DFT results

Within r2SCAN+rVV10, GaN, layered hexagonal, buckling suppressed by constraint, Y dopant on 8.33% of cation sites (epitaxially strained to the (0001) plane of the wurtzite phase at -3% biaxial strain, single Ga44Y4N48 SQS) is found to have a V per cation of 24.83 Å^3, a lattice constant ratio (c/a) of 1.862 and a half the trace of the in-plane stress tensor (tensile positive) of -16.8 GPa. polar orthorhombic (Pca21) HfO2 with W on 6.25% of the cation sites and compensating vacancies on 3.12% of the cation sites (stress-free, one quasi-random Hf29W2O64 cell, uniform polarization reversal with oxygen crossing the cation planes, through Pbcm) was studied in DFT (r2SCAN) (remark: the same calculation in r2SCAN+rVV10 missed its lab check; real films switch at far lower fields), where its ideal coercive field from the steepest point of the switching energy profile, forward equals 19.9 MV/cm and its homogeneous-switching coercive field from the path's steepest slope, backward equals 23.7 MV/cm. Within transition-state theory on rev-vdW-DF2//r2SCAN+rVV10, the reaction Ru(C6H6)(chd) → Ru(C6H6)* + chd (Ru(C6H6)(chd) = (benzene)(1,3-cyclohexadiene)ruthenium) at a full inhibitor layer of acetic acid (bound by AcOH + NH2* → C2H3O2* + NH3; 4.3 per nm²), less one molecule per cell, on amorphous Si3N4, surface groups: 4.3 NH2/nm² + 4.3 NH/nm² (lateral cell area 1.16 nm², under 10 Pa of gas) (remark: not checked against measurements; from a constrained structure, not a true saddle; its edge-sharing tetrahedra may be unusually reactive; one patch of a glass that a learned potential made; the constraint may raise the top; the slab has a lower form; with estimated vibrations) is found to have a log10 of net reaction events per site per second at 150 °C, disregarding competing reactions of -34.1, a log10 of net reaction events per site per second at 250 °C, disregarding competing reactions of -27.7 and a log10 of net reaction events per site per second at 350 °C, disregarding competing reactions of -23.4. A Ga atom (bonded to 5 O at 1.89 to 1.99 Å) in amorphous InGaZnO4 (cooled at 3 K/ps) (defect-free, quenched sample 8) was studied in DFT (r2SCAN) (remark: such values missed their lab check; a learned potential made the glass), where its ⁷¹Ga quadrupolar coupling constant C_Q equals 4.3 MHz and its EFG asymmetry parameter η equals 0.30. Within transition-state theory with Eckart tunneling on ωB97M-V//ωB97X-D3(BJ), the gas-phase reaction Hf(MeCp)2(CH3)2 + Si(NH2)4 → Hf(MeCp)2(CH3)(NH2) + Si(CH3)(NH2)3 (second reactant: a molecular model of an amino group; surface modeled: silicon nitride) (remark: not checked against measurements; another of the model's groups binds in the highest saddle, which may lie too low; part of the path wasn't followed, so the barrier may be higher) is found to have a log10 of the fraction of collisions leading to reaction at 100 °C (high-pressure limit) of -20.1, a log10 of the fraction of collisions leading to reaction at 200 °C (high-pressure limit) of -17.5, a log10 of the fraction of collisions leading to reaction at 300 °C (high-pressure limit) of -15.8 and a log10 of the fraction of collisions leading to reaction at 400 °C (high-pressure limit) of -14.6. Within r2SCAN+rVV10//rev-vdW-DF2, the reaction AlF* + H* → Al* + HF* on Al/Ni-terminated NiAl(110) (remark: the same calculation in rev-vdW-DF2 missed its lab check; no saddle was found on the path; the top lies below the separated reactants or products) is found to have a maximum energy along the proposed reaction path, relative to the separately adsorbed reactants of 2.68 eV. Within r2SCAN+rVV10, P21/c Hf0.75Zr0.25O2 with 3.12% of the cations replaced by Sr, charge-balanced by O vacancies at 1.56% site concentration (σ = 0, single SQS configuration, Hf23Zr8SrO63) (remark: not checked against measurements) is found to have a Hill bulk modulus, B_H of 179 GPa and a polycrystalline shear modulus in the Hill approximation of 96 GPa. Al migration by the vacancy mechanism in W (Im-3m) (path: the lowest for long-range travel, on W's site, paired with a vacancy of W) was studied in DFT (r2SCAN), where its E_m equals 2.12 eV. Within PBE0-D3(BJ)//ωB97X-D3(BJ), the gas-phase ion-pair formation e⁻ + Sn(CH2Ph)Cl3 → SnCl3⁻ + CH2Ph⁺ + e⁻ (remark: not checked against measurements) is found to have a thermochemical threshold at 0 K of 5.58 eV. Within RPBE ΔSCF on r2SCAN+rVV10 geometries, a surface Ru atom (bonded to 6 Al and 4 Ru, and to O of the adsorbate; 0.2 Å above the adsorbate-free surface's top heavy atom; one of 2 alike) beside intact adsorbed O2 on bare (110) face of RuAl (coverage 1.00 × 10¹⁴ cm⁻²) (remark: its lab check passed, but had no case like this; at best metastable, as a reacted form is lower) is found to have a Ru 3d5/2 chemical shift referenced to the substrate's own Ru 3d5/2 line of 0.57 eV. Within ωB97M-V//PBE0-D3(BJ), the gas-phase reaction Ta(OEt)5 + H2S → Ta(OEt)4(SH) + EtOH (remark: not checked against measurements; the saddle lies below the separated products; the barrier from the reactants' complex may be much higher) is found to have a one-step activation enthalpy at 298 K relative to the separated reactants of 13.5 kJ/mol, a ΔG‡ (298 K, 1 bar), one step, relative to separated reactants of 63 kJ/mol, a ΔG‡ (500 K, 1 bar), one step, relative to separated reactants of 97 kJ/mol and a ΔG‡ (700 K, 1 bar), one step, relative to separated reactants of 130 kJ/mol. H atom transfer from adsorbed CHNH2 to the Si-terminated C54-TiSi2(111) surface, leaving CNH2* was studied in rev-vdW-DF2, where its C-H bond length in the transition state (breaking bond) equals 1.61 Å, its magnitude of the imaginary frequency at the transition state in the rigid-slab approximation equals 835 cm-1, its Q_ads^TS (Bader, net) equals -1.04 e and its ZPE correction to E_a,fwd equals -0.18 eV. Shear displacement by [001] across the (110) plane in ZnCu (Pm-3m) was studied in PBEsol on r2SCAN geometries (remark: not checked against measurements), where its unstable stacking energy, atoms relaxed laterally as well as along the fault normal equals 424 mJ/m². Within PBE0-D3(BJ)//ωB97X-D3(BJ), the gas-phase DEA reaction SF2Cl + e⁻ → SF2 + Cl⁻ (remark: not checked against measurements) is found to have a thermochemical threshold at 0 K of -2.17 eV. antipolar orthorhombic (Pbca) ZrO2 with Y on 6.25% of the cation sites, Ti on 3.12% of the cation sites and compensating vacancies on 1.56% of the O sites (stress-free, one quasi-random Zr29Y2TiO63 cell) was studied in r2SCAN+rVV10, where its average Bader charge per Y atom equals 2.25 e, its average Bader charge per Zr atom equals 2.69 e, its average Bader charge per Ti atom equals 2.35 e and its average Bader charge per O atom equals -1.34 e. gaseous WCl3 was studied in PBE0-D3(BJ), where its permanent dipole moment equals 0.00 D, its highest occupied molecular orbital (HOMO) energy equals -6.62 eV, its calculated HOMO/LUMO gap, ΔE_H-L equals 3.74 eV, its ZPE equals 9.0 kJ/mol, its molar entropy under standard conditions of pressure, 298 K equals 349 J/(mol K) and its harmonic frequency of the strongest IR band equals 420 cm-1. diffusion of the Si vacancy in bulk CoSi2 was studied in rev-vdW-DF2 (remark: the same calculation in r2SCAN missed its lab check), where its migration energy barrier equals 1.61 eV. interstitial H near the interface in model 2 of a-SiO2 on a-InGaZnO4 (z = 0.2 Å into a-InGaZnO4 (z = 0 at interface 1), nearest bonded atoms 1 O at q = +1, 1 In and 1 Zn at q = -1) was studied in TASK (remark: one site in one model; the glass itself may hold the carrier; includes a wider rearrangement of the stack; the same calculation in HSE06 missed its lab check), where its E(+1/-1) − E_V, with E_V of amorphous InGaZnO4 equals 2.43 eV. The reaction Mo(C6H6)(C6H6·H)* + H2 → MoH(C6H6)(C6H6·H)* + H* (with that H on an atom that held the fragment, and then MoC12H14 leaves to the gas) on amorphous SiO2 with 4.1 OH per nm², carrying the product of O-H* + Mo(C6H6)2 → O-Mo(C6H6)(C6H6·H)* (lateral cell area: 1.45 nm²) was studied in HSE06-D3(BJ)//r2SCAN+rVV10 (remark: not checked against measurements; one patch of a glass that a learned potential made; the precursor's own reaction is doubtful; the slab has a lower form), where its reaction energy with the products still adsorbed, referenced to the separated reactants equals -0.27 eV, its overall reaction energy, separated reactants to separated products equals 1.14 eV and its gaseous product desorption energy equals 1.42 eV. A surface Ir atom (bonded to 9 Ir, and to Xe of the adsorbate; 1.2 Å below the adsorbate-free surface's top heavy atom) beside reacted XeF2 (split into Xe (on Ir) and 2 × F (on Ir)) on (2×2)-O_fcc/Ir(111) at θ_O = 0.25 (coverage 0.98 × 10¹⁴ cm⁻²) was studied in PBEsol ΔSCF on r2SCAN+rVV10 geometries (remark: its lab check passed, but had no case like this; other products may be lower), where its Ir 4f7/2 binding energy (referenced to the Fermi level, calibrated to one measured line) equals 60.25 eV and its Ir 4f7/2 chemical shift referenced to the substrate's own Ir 4f7/2 line equals -0.56 eV. HNMe2 adsorbed on Ge(100)-(2×1), with one OH and one H on each dimer, and every OH on the same side of the row (adsorbed as the whole molecule, 0.78 per square nanometre) was studied in r2SCAN+rVV10, where its shortest H···N hydrogen-bond distance (surface O-H donor) equals 1.64 Å and its largest change in C-H bond length on adsorption equals -0.013 Å. The reaction H2(g) + Cl* → H* + HCl(g) (exchange with a surface group; the two bonds swap partners) at a surface Si atom on biaxially strained Cl-covered Si(001)-(2×1), ε = −1.5% (2.29 nm² slab cell) was studied in r2SCAN+rVV10, where its zero-point vibrational energy (ZPVE) correction to the barrier height, measured from the adsorbed state equals 0.04 eV, its zero-point vibrational energy (ZPVE) correction to the TS energy, relative to the separated reactants equals 0.08 eV, its ZPE correction to the adsorption energy of the unreacted adsorbed state equals 0.03 eV and its change in the reaction energy on including ZPE, for separated reactants going to separated products equals 0.08 eV. an extra C atom at an interstitial site in a stack of monoclinic HfO2(010) between TiN(001) electrodes (2.1 Å from the outermost atomic plane of the electrode at interface 1, 9.4×10¹³ cm⁻²) was studied in DFT (PBEsol) (remark: one site in one model; the defect moves or rebonds away from this site; includes another atom's leaving its site; includes a wider rearrangement of the stack; not checked against measurements), where its formation energy at the electrode's Fermi level (against graphite) equals -0.09 eV. An In atom (bonded to 6 O at 2.14 to 2.25 Å) in amorphous In-Ga-Zn oxide (In:Ga:Zn = 10:1:1) (defect-free, quenched sample 4) was studied in LAK on r2SCAN geometries (remark: such values missed their lab check, which had only other elements; a learned potential made the glass), where its quadrupole coupling constant C_Q of ¹¹⁵In equals 143 MHz.